Calculations on KCN (Pmmn) with MACE-MPA-0 (machine-learned potential) (remark: doubtful: it relaxed to a cell whose proportions differ from the given one's by over 8%) yield a mean atomic volume of 23.0 Å3/atom.

With HSE06 hybrid DFT, we obtain for RbYBiH (R3m) a mean atomic volume of 37.7 Å3/atom.

Calculations on Cd3Dy (I4/mmm) with DFT (PBEsol) yield a magnetic moment of 0.00 μB per atom.

Calculations on HfZr4Zn (P4/mmm) (+1.5% biaxial strain in the (100) plane) with vdW-DF-cx yield an average DOS within approximately ±0.2 eV of the Fermi level of 1.326 states/eV per atom.

With MACE-MPA-0 (machine-learned potential), we obtain for Co5Hf4Mg (#123) a mean atomic volume of 15.5 Å3/atom.

With SevenNet-0 (machine-learned potential), we obtain for Ru4Y3Sb (#166) an elastic stiffness constant C44 of 33.44 GPa, a Poisson's ratio from the Hill-averaged bulk and shear moduli of 0.385, a longitudinal sound velocity vl (polycrystalline) of 4.480 km/s, a polycrystalline transverse sound velocity of 1.935 km/s and a θD^el of 244.2 K.

With DFT (PBEsol), we obtain for ZrTiNi2Si2 (R3m) (remark: doubtful) a static εr of 26.9.

With r2SCAN meta-GGA, we obtain for Nb5CuAl4 (P4/mmm) (-0.8% biaxial strain in the (110) plane) an average DOS within approximately ±0.2 eV of the Fermi level of 0.577 states/eV per atom, a strain energy per atom of 0.551 meV atom⁻¹ and a direction-averaged in-plane stress σip (positive for tension) of -0.736 GPa.